Task: estimate the DFT-PBE result for Zr<sub>3</sub>GeO<sub>8</sub> (Immm).
Answer: compression modulus 192 GPa

Q: What does PET-OMAD-S (machine-learned potential) give for indium gallium aluminum arsenide (In<sub>6</sub>GaAlAs<sub>8</sub>) (Pm)?
A: The compression modulus is 55 GPa.